Computed values

| compound | symmetry | system | theory | remark | formation energy [eV] |
|---|---|---|---|---|---|
| HfIr6Ga5 | Immm | neutral Ir-on-Ga antisite defect (Ir(Ga)) (next to 6 Ga and 8 Ir), 24-site supercell, all Δμ = 0 relative to the elemental phases | HSE06 | doubtful: it includes the strain energy of another functional's geometry | 1.50 |
| In3Ga3STe5 | - | neutral missing Ga atom (v(Ga)) (next to 1 In and 3 Te) in a sheet, 60-site supercell, all Δμ = 0 relative to the elemental phases | LDA | doubtful: it includes the strain energy of another functional's geometry | 2.53 |
| La2Au4Ga3Si | P-4m2 | neutral La-on-Ga antisite defect (La(Ga)) (4-fold site), 30-site supercell, all Δμ = 0 relative to the elemental phases | r2SCAN | - | 0.95 |
| Ni | - | neutral Ni interstitial (Ni(i)), 27-site supercell, all Δμ = 0 relative to the elemental phases | MACE-MPA-0 (machine-learned potential) | - | 5.30 |